crystal, space group, theory, remark, bulk modulus B [GPa]
orthorhombic Ti₈Co₃Cu, C222, PET-OMat-S (machine-learned potential), -, 128
orthorhombic SnPb₃Se₂Te₂, Cmmm, MACE-MPA-0 (machine-learned potential), -, 39
monoclinic CdSbS₂Cl, C2/m, hybrid DFT (HSE06), -, 26
tetragonal Cs₂MnF₄, I4/mmm, hybrid DFT (HSE06), not the ground state, 32
PbPtO3, Cmcm, MACE-MPA-0+D3(BJ) (machine-learned potential), -, 103
rhombohedral RaPtCl₆, R3̄m, DFT (r2SCAN), -, 25
In2S2Se, R-3m, PET-MAD-S 1.6+D3(BJ) (machine-learned potential), -, 42
rhombohedral CoAgCu₅, R3m, SevenNet-0 (machine-learned potential), -, 126
trigonal RbMgCrI₆, P312, PET-OMat-S (machine-learned potential), -, 11
hexagonal Ni₇Pt₂, P6̄2m, EAM (force field), -, 182
monoclinic CuBS₂, P2₁, DFT (PBEsol), -, 73
trigonal Cd₂Cu₄S₅Se, P3m1, PET-OMat-S (machine-learned potential), -, 66